compound; space group; method; result
Y6PtAs2Se3; C2/m, #12; r2SCAN meta-GGA; "elastic constant C44 67.9 GPa; elastic constant C55 36.0 GPa; elastic constant C66 34.9 GPa; elastic constant C15 11.4 GPa; elastic constant C25 -7.7 GPa; elastic constant C35 -6.4 GPa"
CsAlF4·2H2O; C2/c, #15; r2SCAN meta-GGA; "elastic constant C11 56.4 GPa; elastic constant C12 24.6 GPa; elastic constant C13 34.0 GPa; elastic constant C22 41.6 GPa; elastic constant C23 18.8 GPa; elastic constant C33 51.5 GPa"
Mg3Hf2TiN6; C2/m, #12; r2SCAN meta-GGA; "elastic constant C11 334 GPa; elastic constant C12 109 GPa; elastic constant C13 134 GPa; elastic constant C22 477 GPa; elastic constant C23 57.7 GPa; elastic constant C33 409 GPa"
Cu5Ge; R32, #155; r2SCAN meta-GGA; "elastic constant C11 203 GPa; elastic constant C12 143 GPa; elastic constant C13 103 GPa; elastic constant C33 260 GPa; elastic constant C44 50.7 GPa; elastic constant C14 -2.0 GPa"